Li4Si2H (space group Cmmm) | PBEsol with the coupling to phonons | Sommerfeld constant γ 1.67 mJ/(mol K²)
L21 YPd2In | PBEsol with the coupling to phonons | Sommerfeld constant γ 7.48 mJ/(mol K²)
Li2CuSi (space group F-43m) | PBEsol with the coupling to phonons | Sommerfeld constant γ 3.09 mJ/(mol K²)
Ti3MoC4 (space group R-3m) | PBEsol with the coupling to phonons | Sommerfeld constant γ 8.45 mJ/(mol K²)
Sc3PbN (space group Pm-3m) | PBEsol with the coupling to phonons | Sommerfeld constant γ 11.13 mJ/(mol K²)
damiaoite (PtIn2) | PBEsol with the coupling to phonons | Sommerfeld constant γ 3.57 mJ/(mol K²)
Li7Rh (space group Fm-3m) | PBEsol with the coupling to phonons | Sommerfeld constant γ 10.99 mJ/(mol K²)
RaSr (space group Pm-3m) | PBEsol with the coupling to phonons | Sommerfeld constant γ 6.16 mJ/(mol K²)
Ba5Ga5Pb (space group P-6m2) | PBEsol with the coupling to phonons | Sommerfeld constant γ 12.19 mJ/(mol K²)
Ta3Re3Si2B (space group P-62m) | PBEsol with the coupling to phonons | Sommerfeld constant γ 15.90 mJ/(mol K²)
Tc2OsC (space group P-6m2) | PBEsol with the coupling to phonons | Sommerfeld constant γ 6.17 mJ/(mol K²)
Ra2Pt (space group P6_3mc) | PBEsol with the coupling to phonons | Sommerfeld constant γ 3.09 mJ/(mol K²)
RaSr3 (space group Pm-3m) | PBEsol with the coupling to phonons | Sommerfeld constant γ 10.25 mJ/(mol K²)
PtSbSe (space group P2_13) | PBEsol with the coupling to phonons | Sommerfeld constant γ 4.37 mJ/(mol K²)
Ba2PtGa (space group Amm2) | PBEsol with the coupling to phonons | Sommerfeld constant γ 18.56 mJ/(mol K²)
TiNb2 (space group P-3m1) | PBEsol with the coupling to phonons | Sommerfeld constant γ 22.98 mJ/(mol K²)